crystal, space group, system, method, remark, result
SrCaAlNbO6, F-43m, -, r2SCAN+D3(BJ)-ATM, doubtful: the cell and its end members may not have kept one structure, energy of mixing from Sr2AlNbO6 and Ca2AlNbO6 in the Fm-3m structure 3.311 meV/atom
YCd2SbO6, R3, on the lattice of YCd2BiO6, HSE, -, lowest optical phonon at the zone centre (negative if imaginary) 80.53 cm⁻¹
InGa3As4, I-42m, -, CHGNet 0.3.0 (machine-learned potential), without LO-TO splitting, highest zone-center phonon 150 cm-1
BeAg2SnS4, I-42m, -, LDA, -, bulk modulus 78 GPa
ErCu4Zn, F-43m, -, GGA-PBEsol, -, formation energy -0.22 eV/atom
Li2BaHfO4, I-42m, using the Li2BaTiO4 cell parameters, MACE-MPA-0 (machine-learned potential), -, lowest optical phonon at the zone centre (negative if imaginary) 127.8 cm⁻¹
LaPd4Zn, Cmmm, under biaxial strain of -4.5% in the (100) plane, GGA-PBEsol, -, lowest optical phonon at the zone centre (negative if imaginary) 50.12 cm⁻¹
In2Al2As3Sb, Amm2, -, r²SCAN, without LO-TO splitting, highest zone-center phonon 342 cm-1
FeAsSiO, P4mm, -, r²SCAN, not the ground state, density 4.206 g/cm³; mean distance to the nearest neighbour 2.256 Å; lattice constant a 4.105 Å; lattice constant c 8.192 Å; mean distance from the Fe site to its 4 nearest neighbours 2.060 Å
4H-zinc monosulfide, -, under biaxial strain of +1.2% in the (0001) plane, PET-OMat-S (machine-learned potential), -, "energy relative to the unstrained cell 2.670 meV/atom; mean in-plane stress, positive in tension 1.725 GPa"
Sr3OS2, P-3m1, -, LDA, -, elastic constant C13 44.24 GPa; elastic constant C33 114.2 GPa; elastic constant C44 53.73 GPa; Poisson's ratio (Hill average) 0.253; longitudinal speed of sound in a polycrystal 5.306 km/s; transverse speed of sound in a polycrystal 3.051 km/s
ordered Hf1.5Zr0.5Sn, P-4m2, -, r²SCAN, -, lattice constant a 4.145 Å; lattice constant c 7.851 Å; density 10.64 g/cm³; mean distance to the nearest neighbour 2.921 Å; shortest distance from Zr to its first shell of neighbours 2.931 Å; longest distance from Zr to its first shell of neighbours 3.024 Å